- baddeleyite-type HfO$_{2}$, Va$_\text{O}$–S$_\text{O}$ center, charge -1, spin 1/2, on the O site with 3 Hf at a mean 2.08 Å and the O site with 3 Hf at a mean 2.08 Å, about C1 symmetry, nucleus: S with 4 Hf at 2.37 to 3.03 Å and 1 O at 2.72 Å, part of the defect, 2.37 Å from the atom with the most spin: DD-PBE0 on HSE06 geometries (remark: this charge is never the stable one; the isotropic part lacks core polarization) isotropic ³³S hyperfine coupling a -2.96 MHz, axial ³³S hyperfine coupling b (A∥ = a + 2b) 0.70 MHz
- Si-I, S$_\text{Si}$–In$_\text{Si}$ center, charge 0, spin 1/2, about C3v symmetry, nucleus: S with 3 Si at 2.38 to 2.39 Å and 1 In at 2.69 Å, part of the defect, 2.38 Å from the atom with the most spin: r2SCAN on HSE06 geometries (remark: probably depends on the cell's size; the isotropic part lacks core polarization) isotropic ³³S hyperfine coupling a 231 MHz, axial ³³S hyperfine coupling b (A∥ = a + 2b) 2.94 MHz
- diamond (C), S$_\text{C}$–N$_\text{C}$ center, charge +2, spin 1/2, about C3v symmetry, nucleus: S with 3 C at 1.68 Å and 1 N at 1.98 Å, part of the defect, 1.98 Å from the atom with the most spin: DD-PBE0 on HSE06 geometries (remark: the isotropic part lacks core polarization) isotropic ³³S hyperfine coupling a 231 MHz, axial ³³S hyperfine coupling b (A∥ = a + 2b) 42.7 MHz